Compound & Space group & Functional & Calculated band gap [eV] \\
\hline
PdAu$_{4}$Zn$_{3}$ & I4/mmm & r2SCAN & 0.00 \\
Rb2Cr2O(AsO4)2 & Pnma & HSE06 & 3.89 \\
C$_{22}$H$_{18}$N$_{4}$O$_{6}$ & P$\bar{1}$ & r²SCAN+rVV10 & 2.12 \\
C$_{11}$H$_{12}$Cl$_{4}$CuN$_{2}$ & C2/c & HSE06 & 2.93 \\
BaCuZnP$_{2}$ & C2/m & r2SCAN & 0.00 \\
SrCaH$_{4}$ & Pnma & r2SCAN & 3.55 \\
CuMgAuO4 & Imma & HSE06 & 1.47 \\
Ba(AsF3)(AsF6)2 & P212121 & HSE06 & 7.09 \\
ZrGeCl6 & C2/m & HSE06 & 3.25 \\
MoBrCl3 & P-1 & HSE06 & 1.25 \\
Sr$_{3}$BiP & Pnma & HSE06 & 1.20 \\
Y2Ru5InSi2 & P4/mbm & r2SCAN & 0.00 \\